DFT results

We ran r²SCAN on HSE06 geometries on a niobium–fluorine defect pair (NbHf–FO) in monoclinic hafnium dioxide in P2₁/c (charge 0, spin 1, on the O site with 3 Hf at a mean 2.08 Å, about C1 symmetry, nucleus: Hf with 7 O at 2.04 to 2.26 Å, 3.33 Å from the atom with the most spin) (remark: hardly checked against measurements for such a metal; the isotropic part lacks core polarization) and found that its Hf-177 isotropic HFCC is 2.85 MHz and its ¹⁷⁷Hf anisotropic hyperfine parameter b (A∥ = a + 2b) is -0.08 MHz.